Calculated properties

With GGA-PBEsol, we obtain for PtPdCd in C2/m (lattice parameters set to PtPdIn values) a calculated band gap E_g of 0.00 eV.
With HSE06 hybrid DFT, we obtain for ZrPtPd₂ in P4/mmm a calculated band gap E_g of 0.00 eV.